The N<sub>As</sub>–V<sub>As</sub> center in GaAs (charge state -1, C1 symmetry) was studied in HSE06 at r2SCAN's lattice, where its average distance between the defect N and its 4 neighbouring Ga atoms in a supercell of 64 lattice sites sampled at a single k-point equals 2.073 Å.